First-principles data

We ran r²SCAN+rVV10 on the etch step COF2(g) → COF (on 1 As) + F (on 1 In) (COF2 breaking its C-F bond) on clean (110) facet of In0.5Ga0.5As (1.46 nm² surface cell) (remark: its k-points omit Γ, so the gap may be too wide; the alloy is an ordered stand-in) and found that its pre-reaction highest occupied energy level of the slab with respect to vacuum is -5.39 eV and its energy of the lowest unoccupied state of the initial slab, referenced to vacuum is -3.75 eV.

When the reaction O-Zr(NEtMe)3* + H2 → O-ZrH(NEtMe)2* + HNEtMe (co-reactant's ligand exchange; following O-H* + Zr(NEtMe)4 → O-Zr(NEtMe)3* + HNEtMe; the grafted Zr is bonded to one O and one OH of the surface) on α-cristobalite SiO2(101) slab with 4.9 single Si–OH groups per square nanometer of surface (1.63 nm² supercell) is calculated with r²SCAN+rVV10, the vacuum-aligned highest occupied eigenvalue of the slab in the final state without any gas-phase product is -5.19 eV, the lowest unoccupied energy level of the product slab with respect to vacuum, without any gaseous by-product is -1.18 eV and the Δμ_z per cell (z outward, surface after the step minus surface before, any gaseous product removed) is -0.02 e Å.

When the etch step (*Ge)GeF3 + HF(g) → *GeH + GeF4(g) (HF breaking the last Ge-Ge back bond) on Ge(111):H (1 H per top Ge) (1.25 nm² surface cell) is calculated with r²SCAN+rVV10 (remark: its k-points omit Γ, so the gap may be too wide), the pre-reaction highest occupied energy level of the slab with respect to vacuum is -5.56 eV, the energy of the lowest unoccupied state of the initial slab, referenced to vacuum is -4.08 eV and the vacuum-aligned highest occupied level of the product slab, free of gaseous products is -4.69 eV.

We ran r²SCAN+rVV10 on the reaction O-H* + Pt(MeCp)Me3 → O-Pt(MeCp)Me2* + CH4 (first ligand exchange) on hydroxylated α-Al2O3(0001) surface bearing 15.3 bridging OH per nm² (1.37 nm² supercell) and found that its vacuum-aligned highest occupied eigenvalue of the initial slab is -5.57 eV, its E_LUMO of the slab vs. vacuum (before the step) is -0.60 eV, its vacuum-aligned highest occupied eigenvalue of the slab in the final state without any gas-phase product is -5.31 eV and its lowest unoccupied energy level of the product slab with respect to vacuum, without any gaseous by-product is -2.05 eV.

When the etch step F2(g) → F (on 1 Ge) + F (on 1 Si) (F2 breaking its F-F bond) on bare Si0.5Ge0.5(100) surface, buckled-dimer p(2×2) phase (1.22 nm² surface cell) is calculated with r²SCAN+rVV10 (remark: its k-points omit Γ, so the gap may be too wide; one random arrangement of the alloy), the pre-reaction highest occupied energy level of the slab with respect to vacuum is -5.29 eV and the energy of the lowest unoccupied state of the initial slab, referenced to vacuum is -4.72 eV.

When the etch step CF4(g) → CF3 (on 1 O) + F (on 1 Ge) (CF4 breaking its C-F bond) on bare rutile GeO2(110) (1.07 nm² cell) is calculated with r²SCAN+rVV10 (remark: sensitive to the slab's thickness), the pre-reaction highest occupied energy level of the slab with respect to vacuum is -8.28 eV, the energy of the lowest unoccupied state of the initial slab, referenced to vacuum is -6.02 eV and the dipole change Δμ per cell along the outward surface normal (TS minus starting surface) is 1.14 e Å.

When the reaction O-H* + WF6 → O-WF5* + HF (first ligand exchange) on hydroxylated monoclinic ZrO2(-111), with 2.3 terminal OH, 2.3 bridging OH and 2.3 H2O per nm² (1.33 nm² supercell) is calculated with r²SCAN+rVV10, the vacuum-aligned highest occupied eigenvalue of the initial slab is -6.65 eV, the E_LUMO of the slab vs. vacuum (before the step) is -2.17 eV, the vacuum-aligned highest occupied eigenvalue of the slab in the final state without any gas-phase product is -7.27 eV and the lowest unoccupied energy level of the product slab with respect to vacuum, without any gaseous by-product is -3.98 eV.

We ran r²SCAN+rVV10 on the reaction GeH4(g) → GeH3* + H* (dissociative adsorption; GeH3 goes to the C atom and H to the Si atom) at two bonded surface atoms (bare Si and bare C) on otherwise H-covered 4H-SiC(11-20) (1.07 nm² cell) (remark: its k-points omit Γ, so the gap may be too wide) and found that its vacuum-aligned highest occupied eigenvalue of the initial slab is -5.06 eV and its E_LUMO of the slab vs. vacuum (before the step) is -3.04 eV.

When the etch step (*N)SiF3 + COF2(g) → *N(COF) + SiF4(g) (COF2 breaking the last Si-N back bond; once the site has reacted with 2 HF) on F/NH-terminated β-Si3N4(0001) (6.0 F/nm², 6.0 NH/nm²) (1.50 nm² surface cell) is calculated with r²SCAN+rVV10 (remark: one edge is a state of the slab's back), the pre-reaction highest occupied energy level of the slab with respect to vacuum is -6.38 eV, the energy of the lowest unoccupied state of the initial slab, referenced to vacuum is -1.76 eV and the vacuum-aligned highest occupied level of the product slab, free of gaseous products is -6.51 eV.

When the reaction B(C2H5)3(g) → B(C2H5)2* + C2H5* (dissociative adsorption; B(C2H5)2 goes to the N atom and C2H5 to the Al atom) at two bonded surface atoms (bare Al and bare N) on clean AlN(10-10) slab (1.23 nm² supercell) is calculated with r²SCAN+rVV10 (remark: its k-points omit Γ, so the gap may be too wide), the vacuum-aligned highest occupied eigenvalue of the initial slab is -5.84 eV and the E_LUMO of the slab vs. vacuum (before the step) is -2.42 eV.

When the etch step CCl4(g) → CCl3 (on 2 Ga) + Cl (on 1 Ga), where the CCl3 is held only through its Cl, with no bond from its C to the surface (CCl4 breaking its C-Cl bond) on clean (10-10) facet of GaN (0.99 nm² surface cell) is calculated with r²SCAN+rVV10, the pre-reaction highest occupied energy level of the slab with respect to vacuum is -5.87 eV and the energy of the lowest unoccupied state of the initial slab, referenced to vacuum is -3.95 eV.

We ran r²SCAN+rVV10 on the etch step (*Si)2(*SiBr)SiBr + HF(g) → (*Si)2SiBrF + *SiHBr (HF breaking the Si-Si dimer bond) on Si(100)-(2×1), with one Br on each dimer atom (1.18 nm² cell) (remark: its k-points omit Γ, so the gap may be too wide) and found that its pre-reaction highest occupied energy level of the slab with respect to vacuum is -5.95 eV and its energy of the lowest unoccupied state of the initial slab, referenced to vacuum is -4.47 eV.

We ran r²SCAN+rVV10 on a neutral As atom on Si's site in 4H-SiC(11-20) with hydrogen surface termination (1.07 nm² supercell) (remark: its k-points omit Γ, so the gap may be too wide) and found that its highest occupied level of the slab (with As in the fifth atomic layer, relative to vacuum) is -2.22 eV, its lowest unoccupied level of the slab (with As in the fifth atomic layer, relative to vacuum) is -2.12 eV, its highest occupied level of the slab (with As in the top atomic layer, without that site's H, relative to vacuum) is -5.40 eV and its lowest unoccupied level of the slab (with As in the top atomic layer, without that site's H, relative to vacuum) is -1.95 eV.

When the reaction O-H* + O-ZnEt* → (O)2Zn* + C2H6 (later ligand exchange; following O-H* + ZnEt2 → O-ZnEt* + C2H6; the grafted Zn is bonded to two O and one OH of the surface) on hydroxylated monoclinic HfO2(001), with 7.6 bridging OH per nm² (1.06 nm² cell) is calculated with r²SCAN+rVV10, the vacuum-aligned highest occupied eigenvalue of the slab in the final state without any gas-phase product is -6.59 eV, the lowest unoccupied energy level of the product slab with respect to vacuum, without any gaseous by-product is -3.02 eV and the Δμ_z per cell (z outward, surface after the step minus surface before, any gaseous product removed) is 0.19 e Å.

When the etch step (*N)(*O)2Si(NH2) + HF(g) + HF(g) → (*N)(*O)2SiF + HF(g) + NH3(g) (HF replacing NH2, with a second HF as the proton's relay) on amorphous Si2N2O with NH2, OH and NH surface densities of 1.7, 3.4 and 3.4 nm⁻², respectively (Si center, neighbors before reaction O (1.63 Å), O (1.64 Å), N (1.71 Å) and N (1.72 Å), scission of the 1.71 Å bond, 1.18 nm² cell) is calculated with r²SCAN+rVV10 (remark: one patch of a glass that a learned potential made; one site of one small amorphous model; the surface is metastable, as it has a lower form), the pre-reaction highest occupied energy level of the slab with respect to vacuum is -5.58 eV and the energy of the lowest unoccupied state of the initial slab, referenced to vacuum is -1.15 eV.

We ran r²SCAN+rVV10 on the etch step PF3(g) → F (on 1 In) + PF2 (on 1 As) (PF3 breaking its P-F bond) on bare InAs(110) (1.57 nm² cell) (remark: its k-points omit Γ, so the gap may be too wide) and found that its pre-reaction highest occupied energy level of the slab with respect to vacuum is -5.40 eV and its energy of the lowest unoccupied state of the initial slab, referenced to vacuum is -3.72 eV.